DFT results

Crystal & Symmetry & System & Method & Remark & Result \\
\hline
SrCaLa2Au & P4/mmm & - & DFT-HSE06 & - & V/N 42.0 Å^3/atom \\
Hg7S3SeTe3 & No. 160 & - & DFT-r2SCAN & - & min. optical phonon freq. at Γ (imag. as negative) 11.74 cm^-1 \\
TiTaCu & No. 129 & at 9 GPa & vdW-DF-cx & - & average DOS within approximately ±0.2 eV of the Fermi level 0.862 states/eV per atom \\
ZrNi6Al & No. 123 & at 16 GPa & DFT-HSE06 & - & V/N 11.0 Å^3/atom \\
half-Heusler LiCdSb & - & - & DFT-HSE06 & - & formation energy per atom -0.47 eV atom⁻¹ \\
SrBaBr2 & No. 166 & - & DFT-PBEsol & - & V/N 45.0 Å^3/atom \\
rock-salt TiN & Fm-3m & +1.2% shear strain between [001] and [110] & DFT (LDA) & - & average DOS within approximately ±0.2 eV of the Fermi level 0.413 states/eV per atom; average electron speed at the Fermi level 7.113 10⁵ m/s \\
CaPbF6 & No. 148 & - & DFT-r2SCAN & - & static k value 5.8 \\
BaIrF6 & No. 166 & - & DFT (LDA) & - & magnetization M 0.12 Bohr magnetons per atom \\
LuTaO4 & No. 119 & - & SCAN+rVV10 & - & hole effective mass m_h* harmonically averaged over directions 2.522 m_0 \\
In3NAsSb & No. 156 & - & MACE-MPA-0 (machine-learned potential) & - & bulk modulus B 53 GPa \\
Ba2SrTeS2 & No. 8 & - & DFT (LDA) & doubtful: it includes the strain energy of another functional's geometry & formation energy per atom -2.15 eV atom⁻¹ \\
Sr4CaS5 & No. 139 & - & DFT-r2SCAN & doubtful & electron band mass 0.42 m_0 \\
InAl3Sb2As2 & No. 38 & - & HISS & - & electron band mass 0.16 m_0 \\
Mg3Y4Al & P4/mmm & - & DFT-PBEsol & - & resistivity ρ at 300 K 84.3 uOhm cm \\
Na2CaHfTe4 & P2/m & - & WC & doubtful: the gap is so narrow that the bands may be inverted & hole effective mass m_h* harmonically averaged over directions 0.250 m_0 \\
InAl4P2Sb3 & No. 160 & at 4 GPa & DFT-PBEsol & - & V/N 25.0 Å^3/atom \\
Cd3HgSTe3 & P3m1 & -1.5% uniaxial strain along [11-20] & PET-MAD-S 1.6 (machine-learned potential) & without LO-TO splitting & highest phonon wavenumber at q = 0 (without LO–TO splitting) 262 cm^-1 \\
Ta3Pd2Zn & No. 99 & on the lattice of Zr3Pd2Zn & DFT (LDA) & - & average DOS within approximately ±0.2 eV of the Fermi level 0.820 states/eV per atom \\
In2Ga2SeS3 & Pm & - & DFT-HSE06 & - & V/N 30.1 Å^3/atom \\
CrAu4 & C2/m & +4.5% biaxial strain in the (001) plane & MS-PBEl & - & magnetization M 0.00 Bohr magnetons per atom \\
CdAg & No. 166 & - & LDA (VWN) & doubtful & average electron speed at the Fermi level 12.91 10⁵ m/s \\
LaNb2Ru3 & No. 123 & - & MACE-MPA-0 (machine-learned potential) & - & highest Gamma-point phonon wavenumber of the calculated cell 208.1 cm^-1 \\
Cs5AuO2Te & P4/mmm & - & optB88-vdW & - & V/N 39.4 Å^3/atom \\